Sc6SnTe5 [C2/m] by r2SCAN+rVV10 → real relative permittivity (n² − k²) at 633 nm 5.3, dielectric loss factor ε″ at 633 nm wavelength 8.9
C4H14MgN2O10P2 [P21] by r2SCAN+rVV10 → elastic stiffness constant C44 23.6 GPa, elastic stiffness constant C55 14.3 GPa, elastic stiffness constant C66 17.6 GPa, elastic stiffness constant C15 -0.1 GPa, elastic stiffness constant C25 1.8 GPa, elastic stiffness constant C35 0.8 GPa
AgGa6Al12 [R-3] by r²SCAN → 3p orbital population per Al atom (occupied states) 2.0, normalized first moment of the occupied Al 3p projected density of states about EF -4.45 eV
SrZn5 [P6/mmm] by r²SCAN → 3d orbital population per Zn atom (occupied states) 10, normalized first moment of the occupied Zn 3d projected density of states about EF -7.54 eV